crystal, space group, system, method, remark, result, expt.
rhombohedral AlGaInO6Sc, R3, -, DFT (LDA), doubtful: it includes the strain energy of another functional's geometry, heat of formation -2.80 eV per atom, -
orthorhombic GeN2Sn(010) slab, Ima2, 3.8 Å film, DFT (PBEsol), -, CBM depth below vacuum 4.14 eV, -
cubic Cr4NbTa, F-43m, "Mn_Ta, 1 in 4", optB88-vdW, -, average DOS within approximately ±0.4 eV of the Fermi level 1.033 states/eV per atom; spin polarization near the Fermi level 4.08 %; net spin magnetization integrated over the cell 4.313 μ_B; maximum site-projected spin moment 2.991 μ_B, -
orthorhombic CoNi3Pd2, Amm2, -, EAM (force field), -, polycrystalline shear modulus in the Voigt-Reuss-Hill approximation 54.61 GPa; E_Hill 146.8 GPa; Poisson's ratio (Voigt–Reuss–Hill average) 0.344; isotropic aggregate V_P 4.801 km s⁻¹; isotropic aggregate V_S 2.340 km s⁻¹; elastic-constant Debye temperature T_D 337.9 K, -
LiAgF4, P21/c, "(001) surface, 8.1 Å film", DFT (r2SCAN), -, IP 9.24 eV, -
cubic In4NP3, P-43m, -, DFT (PBE), -, volume per atom 23.5 A^3/atom, -
YSc2InN4, I4/mmm, "(100) surface, 9.3 Å film", HSEsol, -, CBM depth below vacuum 2.27 eV, -
rhombohedral AlMgO4Sc, R3m, -, hybrid DFT (HSE06), -, calculated VBM–CBM gap 5.90 eV, -
trigonal AuCuSn2(11-20) slab, P-3m1, 8.6 Å film, PET-OMAD-S (machine-learned potential), -, surface energy 0.86 J/m^2, -
YCu2, Imma, -, DFT (PBEsol), -, average DOS within approximately ±0.2 eV of the Fermi level 0.624 states/eV per atom, -
rhombohedral BiLi2NbO6, R-3, -, SevenNet-l3i5 (machine-learned potential), -, volume per atom 11.7 A^3/atom, -
triclinic AsP2Sb, P1, "2D slab, 3 layers", PBE+D3, doubtful, work function 3.75 eV, -
monoclinic AlGa3In2N6, C2/m, -, r²SCAN+D3(BJ), doubtful, conduction-band effective mass 0.27 m_0, -
RhPt, P4/mmm, "(110) surface, 9.6 Å film", DFT (PBEsol), -, average DOS within approximately ±0.2 eV of the Fermi level 1.886 states/eV per atom, -
monoclinic Al2GaInSe6, Cm, "2D slab, 2 layers", PET-OMAD-S+D3(BJ) (machine-learned potential), -, cleavage energy 0.66 J/m^2, -
trigonal C2GePb3(11-20) slab, P3m1, 6.0 Å film, DFT (PBEsol), doubtful: it includes the strain energy of another functional's geometry, surface energy -0.11 J/m^2, -
Sc2InAlN4, C2/m, -, PET-OMat-S (machine-learned potential), -, heat of formation -1.13 eV per atom, -
PtSSe, P21/m, "sheet, 3 layers", DFT (LDA), -, CBM depth below vacuum 4.98 eV, -
cubic In, Im-3m, -, DFT (PBE), doubtful, average DOS within approximately ±0.4 eV of the Fermi level 0.511 states/eV per atom, -
cubic C3GeTa4, P-43m, "neutral V_C, 64-atom cell", DFT (r2SCAN), -, average DOS within approximately ±0.4 eV of the Fermi level 0.427 states/eV per atom, -
fluorite-type Cl2Sr, -, "Se_Cl, 12.5% Se", DFT (r2SCAN), -, a 7.047 Å; average distance from the impurity site to the 4 nearest atoms 3.111 Å; lattice volume change on a per-atom basis 2.322 %, -
AlN, -, "neutral Li_i, 48-atom cell", DFT (PBEsol), -, maximum host-atom displacement 0.147 Å, -
MnPt2Ni9, P2/m, "Ag substituting for Pt, 1 in 4", DFT (PBEsol), -, average DOS within approximately ±0.4 eV of the Fermi level 1.329 states/eV per atom; spin polarization near the Fermi level -35.22 %; net spin magnetization integrated over the cell 18.13 μ_B; maximum site-projected spin moment 3.097 μ_B, -
orthorhombic AsNb2P(010) slab, Imm2, 6.8 Å film, DFT (r2SCAN), -, average DOS within approximately ±0.2 eV of the Fermi level 0.504 states/eV per atom, -
body-centered cubic Ta(110) slab, -, 7.0 Å film, DFT (LDA), doubtful: it includes the strain energy of another functional's geometry, surface energy 2.71 J/m^2, "Ta (bcc, Im-3m): mean surface energy 2.9 J/m² (value for 0 K)"
rhombohedral GaSbSe2Te, R3m, "2D slab, 2 layers", DFT (LDA), doubtful, average DOS within approximately ±0.2 eV of the Fermi level 0.170 states/eV per atom, -
orthorhombic Cl4GePb, Pmn2_1, -, DFT (PBEsol), -, directionally averaged hole effective mass (harmonic mean) 2.281 m_0, -
β-BeO, -, "neutral V_Be, 32-atom cell", DFT (PBEsol), -, average displacement of first-nearest-neighbor atoms away from the defect site 0.142 Å; maximum host-atom displacement 0.170 Å, -
rhombohedral SbScSe2Te, R3m, "2D slab, 3 layers", PBE+D3(BJ), -, mean nearest-neighbor separation 2.798 Å; distance between the outermost atomic planes 25.97 Å; average spacing between neighboring layers 9.596 Å, -
trigonal Al2As3In(11-20) slab, P3m1, 8.3 Å film, optB86b-vdW, -, CBM depth below vacuum 4.15 eV, -
trigonal BGaP2(11-20) slab, P3m1, 5.2 Å film, DFT (PBEsol), -, IP 5.34 eV, -
orthorhombic CSi5(100) slab, Imm2, 5.3 Å film, PET-OMat-S (machine-learned potential), -, surface energy 1.38 J/m^2, -